Computed values

At the HSE06 level, S at a regular As–As bond near the interface of Al₂O₃ on In₀.₅Ga₀.₅As(001) with an As-terminated surface (1.2 Å deep in In₀.₅Ga₀.₅As, interface 1, top As-terminated In₀.₅Ga₀.₅As(001)/Al₂O₃ interface) (remark: one site in one model; shallow levels aren't counted; the passivant doesn't stay bonded at the defect; includes a wider rearrangement of the stack) shows a stable charge state at the VBM of In₀.₅Ga₀.₅As of 1 e and a charge state with the lowest formation energy for EF at the CBM of In₀.₅Ga₀.₅As of 0.00 e.